DFT results

formula & space group & system & method & remark & net magnetic moment [μB/atom] & lab value \\
\hline
Ti$_4$MoCAs$_4$ & No. 156 & - & GGA-PBEsol & - & 0.1 & - \\
CoFe & No. 187 & under biaxial strain of -0.5% in the (0001) plane & WC & - & 2.0 & unstrained CoFe (CuZn type, Pm-3m): saturation moment per atom 2.35 μB (0 K, ordered state) \\
CuMnO$_2$ & No. 2 & - & GGA-PBEsol & - & 0.0 & - \\
IrCo$_5$ & No. 38 & under 1.5 GPa pressure & GGA-PBEsol & - & 1.4 & - \\
MgFe$_2$O$_4$ & No. 141 & -1.6% uniaxial strain parallel to [100] & HSE & - & 0.0 & unstrained MgFe2O4 (spinel, Fd-3m): saturation moment per atom 0.157 μB (0 K) \\
FePdNiPt & No. 123 & - & GGA-PBEsol & - & 1.1 & - \\
Mn2As & P-62m & on the lattice of Mn2P & optB86b-vdW & - & 1.2 & - \\
TiVO$_4$ & No. 65 & +1% uniaxial strain parallel to [001] & r²SCAN & - & 0.2 & - \\
Sr$_3$CdIrO$_6$ & No. 167 & - & GGA-PBE & - & 0.1 & - \\
Ba$_2$HgCoO$_4$ & No. 123 & - & optB88-vdW & - & 0.2 & - \\
MnGeS2 & Pmmm & - & rSCAN & - & 0.0 & - \\
Fe3NiB4 & Cm & +1% uniaxial strain along [100] & GGA-PBE & - & 0.2 & - \\
CrTaC$_2$ & No. 166 & - & rSCAN & - & 0.6 & - \\
GeMoTe$_3$ & - & atomically thin sheet & GGA-PBE & not the ground state; doubtful: a missing or small moment may come from starting with too little spin, or none & 0.0 & - \\
La2ZnVO6 & R-3 & - & r²SCAN & - & 0.1 & - \\
Ag$_3$CdNiSe$_4$ & No. 215 & +0.5% uniaxial strain parallel to [001] & GGA-PBE & - & 0.1 & - \\